Computed values

compound, system, functional, remark, result
"amorphous Al2O3 with 7.2 OH per nm², carrying the product of O-H* + Ru(acac)2(CO)2 → O-Ru(acac)(CO)2* + Hacac", "H2 adsorbed, 2.22 nm² cell", transition-state theory on r²SCAN+rVV10, not checked against measurements; one patch of a glass that a learned potential made; the slab has a lower form, k_B T² d ln k_des/dT for molecular desorption at 250 °C 0.66 eV; log10 of the attempt frequency for molecular desorption in s⁻¹ at 250 °C 15.4; log10 of the rate coefficient for molecular desorption in s⁻¹ at 150 °C 7.5; log10 of the rate coefficient for molecular desorption in s⁻¹ at 250 °C 9.0; log10 of the rate coefficient for molecular desorption in s⁻¹ at 350 °C 10.1; log10 of the rate coefficient for molecular desorption in s⁻¹ at 450 °C 10.8
bare W(110), "triisobutylaluminium adsorbed on a full inhibitor layer of aniline (bound by aniline → C6H6N* + ½ H2; 2.7 per nm²), less one molecule per cell,, 1.48 nm² cell", transition-state theory on optB88-vdW//r²SCAN+rVV10, not checked against measurements; with estimated vibrations, k_B T² d ln k_des/dT for molecular desorption at 250 °C 1.70 eV; log10 of the rate coefficient for molecular desorption in s⁻¹ at 150 °C -0.9; log10 of the rate coefficient for molecular desorption in s⁻¹ at 250 °C 3.0; log10 of the rate coefficient for molecular desorption in s⁻¹ at 350 °C 5.6